DFT results

rev-vdW-DF2//r2SCAN+rVV10 run on bare W(110), tetrakis(dimethylamido)hafnium adsorbed on a full inhibitor layer of benzenethiol (bound by PhSH → C6H5S* + ½ H2; 2.0 per nm²), less one molecule per cell,, 1.48 nm² cell (remark: not checked against measurements) finished: molecular ΔE_ads (negative for binding) = -1.85 eV